Within HSE, an O atom (bonded to 1 Al at 1.78 Å, 1 Ga at 1.87 Å and 1 In at 2.35 Å; bonded to the added Al; 3.9 Å into the amorphous InGa3Zn2O8 from the interface) at Al on Ga's site (charge 0; 2.1 Å into the amorphous InGa3Zn2O8 from the interface) in a stack of non-crystalline Al₂O₃ layer over a non-crystalline InGa₃Zn₂O₈ underlayer (remark: one small model of the interface) is found to have an IAO partial charge on O in the ground state of -0.89 e.
Within HSE, an O atom (bonded to 1 O at 1.44 Å, 1 Ga at 1.92 Å and 1 In at 2.34 Å; 3.2 Å from the defect's centre; 2.3 Å into the amorphous InGaZnO4 from the interface) at a Ga vacancy with added H (charge 0; 1.3 Å into the amorphous InGaZnO4 from the interface) in a stack of model 2 of the amorphous SiO₂/amorphous InGaZnO₄ heterostructure (remark: one small model of the interface; includes a wider rearrangement of the stack; atoms move off their sites) is found to have an IAO partial charge on O in the ground state of -0.43 e.
An O atom (bonded to 3 Al at 1.72 to 1.93 Å; 4.1 Å from the defect's centre; 3.3 Å into the amorphous Al2O3 from the interface) at an O vacancy (charge 0; 2.8 Å into the amorphous Al2O3 from the interface) in a stack of Al₂O₃ on In₀.₅Ga₀.₅As(001) (As-term.) was studied in HSE (remark: one small model of the interface; the alloy is an ordered stand-in), where its IAO partial charge on O in the ground state equals -0.92 e.
An O atom (bonded to 1 Ga at 1.88 Å, 1 In at 2.13 Å and 1 Hf at 2.15 Å; bonded to the added Hf; 3.3 Å into the amorphous InGaZn4O7 from the interface) at Hf on Zn's site with added H (charge +3; 3.5 Å into the amorphous InGaZn4O7 from the interface) in a stack of non-crystalline HfO₂ layer over a non-crystalline InGaZn₄O₇ underlayer was studied in HSE (remark: one small model of the interface; includes a wider rearrangement of the stack), where its IAO partial charge on O in the ground state equals -0.83 e.
Within HSE, an O atom (bonded to 2 Al at 1.68 to 1.70 Å with an angle of 164°; 3.0 Å from the defect's centre; 4.8 Å into the amorphous Al2O3 from the interface) at an O vacancy with added 2 H (charge 0; 2.2 Å into the amorphous Al2O3 from the interface) in a stack of amorphous Al2O3 on amorphous SiO2 (remark: one small model of the interface) is found to have an IAO partial charge on O in the ground state of -0.94 e.
Within HSE, an O atom (bonded to 1 H at 0.98 Å and 3 In at 2.19 to 2.28 Å; bonded to the added H; 3.1 Å into the amorphous In2O3 from the interface) at an In vacancy with added 3 H (charge +6; 3.0 Å into the amorphous In2O3 from the interface) in a stack of non-crystalline HfO₂ layer over a non-crystalline In₂O₃ underlayer (remark: one small model of the interface; includes a wider rearrangement of the stack; an unsure alignment) is found to have an IAO partial charge on O in the ground state of -0.74 e.
Within HSE, an O atom (bonded to 2 Si at 1.62 to 1.69 Å with an angle of 140°; 3.4 Å from the defect's centre; 1.0 Å into the amorphous SiO2 from the Si/SiO2 interface at the channel's upper face) at a Si dangling bond (backed by three Si) (charge -1; 0.2 Å into the Si from the Si/SiO2 interface at the channel's upper face) in a stack of Hf₀.₅Zr₀.₅O₂-on-SiO₂ dielectric stack on the (001) surface of silicon (remark: one small model of the interface) is found to have an IAO partial charge on O in the ground state of -0.90 e.
An O atom (bonded to 2 Si at 1.58 to 1.68 Å with an angle of 159°; 2.6 Å from the defect's centre; 0.6 Å into the amorphous SiO2 from the interface) at a regular Si-Si bond with added F (charge +1; 0.2 Å into the amorphous SiO2 from the interface) in a stack of SiO₂/Si(001) was studied in HSE (remark: one small model of the interface), where its IAO partial charge on O in the ground state equals -0.88 e.